Simulation summary

At the DFT-PBEsol level, monoclinic Li2RuNbO6 (No. 7) (bands: pbesol) shows a bandwidth W of the frontier d manifold of 2.20 eV, a largest hopping integral in the frontier d bands of 0.327 eV and an energy spread of the frontier d-orbital levels of 0.22 eV. According to DFT-r2SCAN, Mg3V2O5 (C2/m) (bands: r2scan) has a bandwidth W of the frontier d manifold of 2.72 eV, a largest hopping integral in the frontier d bands of 0.524 eV and an energy spread of the frontier d-orbital levels of 0.03 eV.